Calculated properties

formula, space group, method, remark, "E_mix (ref. LiO and NaO, both C2/m) [meV/atom]"
LiNa3O4, #8, PBEsol+D3, doubtful: the cell and its end members may not have kept one structure, 44.01
Li3NaO4, #8, RPA@r2SCAN, doubtful: the cell and its end members may not have kept one structure, 59.87